Calculated properties

compound, symmetry, method, result
MgRhAs, "P-62m, no. 189", DFT (r2SCAN), number of electrons in occupied 4d states per Rh atom 8.4; E_F-referenced center of mass of the occupied Rh 4d partial DOS -2.90 eV; number of electrons in occupied 4s states per As atom 1.7; E_F-referenced center of mass of the occupied As 4s partial DOS -12.20 eV; number of electrons in occupied 4p states per As atom 4.2; E_F-referenced center of mass of the occupied As 4p partial DOS -4.32 eV
Ba6AuSn2, "P2_1/c, no. 14", DFT (r2SCAN), number of electrons in occupied 5p states per Sn atom 4.3; E_F-referenced center of mass of the occupied Sn 5p partial DOS -1.08 eV
cubic LaCuO3, -, DFT (r2SCAN), number of electrons in occupied 2p states per O atom 4.9; occupied O 2p band centre relative to the VBM -2.99 eV
BaMgO2, "Cmcm, no. 63", DFT (r2SCAN), number of electrons in occupied 5p states per Ba atom 6.0; occupied Ba 5p band centre relative to the VBM -10.71 eV; number of electrons in occupied 2p states per O atom 5.5; occupied O 2p band centre relative to the VBM -1.15 eV
Ce3B2N4, "Immm, no. 71", DFT (r2SCAN), number of electrons in occupied 2p states per N atom 3.9; E_F-referenced center of mass of the occupied N 2p partial DOS -4.27 eV
Na2YMoO4(PO4), "Ibca, no. 73", DFT (r2SCAN), number of electrons in occupied 4d states per Y atom 1.1; occupied Y 4d band centre relative to the VBM -2.85 eV; number of electrons in occupied 4d states per Mo atom 3.4; occupied Mo 4d band centre relative to the VBM -3.23 eV; number of electrons in occupied 3p states per P atom 1.0; occupied P 3p band centre relative to the VBM -4.66 eV
BaPd3, "R-3m, no. 166", DFT (r2SCAN), number of electrons in occupied 5p states per Ba atom 5.9; E_F-referenced center of mass of the occupied Ba 5p partial DOS -13.12 eV; number of electrons in occupied 4d states per Pd atom 9.5; E_F-referenced center of mass of the occupied Pd 4d partial DOS -2.25 eV
Fr2TaOCl5, I4mm, r²SCAN+rVV10, number of electrons in occupied 5d states per Ta atom 2.7; occupied Ta 5d band centre relative to the VBM -2.82 eV; number of electrons in occupied 2p states per O atom 4.7; occupied O 2p band centre relative to the VBM -1.99 eV; number of electrons in occupied 3p states per Cl atom 5.5; occupied Cl 3p band centre relative to the VBM -1.48 eV